Simulation summary

At the LAK on r2SCAN geometries level, zinc-blende SiC (3C, F-43m) containing 7.6×10²⁰ Sn atoms/cm³ in place of 1.56% of the C atoms (periodically repeated neutral dopants, lattice constants fixed at the undoped r2SCAN values, no SOC) (remark: not checked against measurements) shows a calculated mean energy of the Sn p level in the gap (above the valence band edge) of 0.96 eV, a calculated bottom of the Sn p level in the gap (above the valence band edge) of 0.57 eV, a calculated top of the Sn p level in the gap (above the valence band edge) of 1.23 eV, an occupancy of the Sn p level in the band gap of 100 % and a share on Sn of the Sn p level in the gap of 34 %.

At the TASK on r2SCAN geometries level, 4H-SiC:Sn (P63mc, [Sn] = 1.0×10²¹ cm⁻³, 2.08% of C sites) (r2SCAN cell dimensions of the dopant-free crystal, periodic neutral dopants, h site 4-fold coordinated by Si, local point group 3m, spin-orbit effects excluded) (remark: not checked against measurements; another form is close in energy, and other methods may prefer it; the valence band edge is ill-defined) shows a calculated mean energy of the Sn p level in the gap (above the valence band edge) of 0.70 eV, a calculated bottom of the Sn p level in the gap (above the valence band edge) of 0.52 eV, a calculated top of the Sn p level in the gap (above the valence band edge) of 0.86 eV, an occupancy of the Sn p level in the band gap of 100 % and a share on Sn of the Sn p level in the gap of 33 %.